DFT results

PBE predicts that Hf2GeSi3N8 (space group Pm) has an electron effective mass of 0.68 electron masses.
r²SCAN gives AlIn5P2As3Sb (space group P1) an electron effective mass of 0.06 electron masses.
LDA gives Zr2SnPtS8 (space group C2/m) (remark: doubtful) an electron effective mass of 0.54 electron masses.
PBE+U gives ScCu2InO4 (space group C2/m) an electron effective mass of 0.48 electron masses.